DFT results

perovskite SrTiO$_3$ supercell of 8 formula units with 2 Ti replaced by Y and 1 O removed, lowest arrangement found, stress-free, space group P1
functional: r2SCAN+rVV10
remark: not checked against measurements
effective coordination number of Ti: 4.9
largest displacement of Ti from its ideal site: 0.23 Å
mean bond length of Y: 2.204 Å
shortest bond of Y: 2.141 Å
effective coordination number of Y: 5.9
largest displacement of Y from its ideal site: 0.15 Å

monoclinic (P21/c) ZrO2 with Ti on 12.5% of the cation sites, clamped to the polar phase's (001) plane at +2% biaxial strain, in its own lowest orientation, one quasi-random Zr28Ti4O64 cell
functional: r2SCAN+rVV10
effective coordination number of Ti: 5.7
mean bond length of Ti: 2.002 Å
effective coordination number of Zr: 6.6
mean bond length of Zr: 2.134 Å
effective coordination number of O: 3.3
mean bond length of O: 2.119 Å

Ti-substituted Pca2₁ HfO$_2$, 6.25% of cation sites, (111) film at +1% biaxial strain, one quasi-random Hf30Ti2O64 cell
functional: r2SCAN+rVV10
effective coordination number of Ti: 5.7
mean bond length of Ti: 2.006 Å
effective coordination number of Hf: 6.7
mean bond length of Hf: 2.133 Å
effective coordination number of O: 3.4
mean bond length of O: 2.123 Å

perovskite-type SrTiO$_3$, (110) film clamped to the lattice of SrIrO3, space group Cc
functional: r2SCAN+rVV10
remark: not checked against measurements; its symmetry isn't settled
effective coordination number of Ti: 5.8
largest displacement of Ti from its ideal site: 0.10 Å
largest displacement of O from its ideal site: 0.12 Å

perovskite-type SrTiO$_3$, (110) film clamped to the lattice of BaSnO3, space group Cc
functional: r2SCAN+rVV10
remark: not checked against measurements
effective coordination number of Ti: 4.6
largest displacement of Ti from its ideal site: 0.26 Å
largest displacement of O from its ideal site: 0.18 Å

rutile TiO2 with 2 Al for Ti and 1 O vacancy in 8 formula units, lowest arrangement found, (101) film at +1% biaxial strain, space group P1
functional: r2SCAN+rVV10
remark: not checked against measurements
effective coordination number of Ti: 5.3
largest displacement of Ti from its ideal site: 0.45 Å
largest displacement of O from its ideal site: 0.28 Å

perovskite SrTiO$_3$ supercell of 8 formula units with 1 Ti replaced by Ga and another 1 by Nb, lowest arrangement found, stress-free, space group P1
functional: r2SCAN+rVV10
remark: not checked against measurements
effective coordination number of Ti: 5.9
largest displacement of Ti from its ideal site: 0.09 Å
mean bond length of Nb: 1.968 Å
shortest bond of Nb: 1.949 Å
effective coordination number of Nb: 6
largest displacement of Nb from its ideal site: 0.02 Å

rock-salt Al$_{0.67}$Sc$_{0.33}$N co-doped with 4.17 at.% Zn and 4.17 at.% Ti (cation basis), stress-free, one quasi-random Al28Sc16Ti2Zn2N48 cell
functional: r2SCAN+rVV10
effective coordination number of Ti: 5.8
mean bond length of Ti: 2.074 Å
effective coordination number of N: 5.8
mean bond length of N: 2.102 Å

perovskite-type SrTiO$_3$, (111) film clamped to the lattice of SrRuO3, space group Cc
functional: r2SCAN+rVV10
remark: not checked against measurements
effective coordination number of Ti: 5.9
largest displacement of Ti from its ideal site: 0.07 Å
largest displacement of O from its ideal site: 0.12 Å

monoclinic (P21/c) Hf0.5Zr0.5O2 with Ti on 6.25% of the cation sites, stress-free, one quasi-random Hf15Zr15Ti2O64 cell
functional: r2SCAN+rVV10
effective coordination number of Ti: 5.8
mean bond length of Ti: 2.011 Å
effective coordination number of Hf: 6.8
mean bond length of Hf: 2.127 Å
effective coordination number of Zr: 6.7
mean bond length of Zr: 2.137 Å

t-phase Hf$_{0.5}$Zr$_{0.5}$O$_2$ (space group P42/nmc) with 6.25 cation% Ti, clamped to the polar phase's (111) plane at -3% biaxial strain, in its own lowest orientation, one quasi-random Hf15Zr15Ti2O64 cell
functional: r2SCAN+rVV10
remark: the tetragonal cell is distorted, and is tetragonal only on average
effective coordination number of Ti: 4.9
mean bond length of Ti: 1.967 Å
effective coordination number of Hf: 6.4
mean bond length of Hf: 2.119 Å
effective coordination number of Zr: 6.4
mean bond length of Zr: 2.133 Å

TiO$_2$ in the rutile structure with B on 1 of the Ti sites and H on 1 of the interstitial sites in 8 formula units, lowest arrangement found, stress-free, space group P1
functional: r2SCAN+rVV10
remark: not checked against measurements
effective coordination number of Ti: 5.6
largest displacement of Ti from its ideal site: 0.17 Å
largest displacement of O from its ideal site: 0.29 Å
mean bond length of H: 0.983 Å
shortest bond of H: 0.983 Å
effective coordination number of H: 1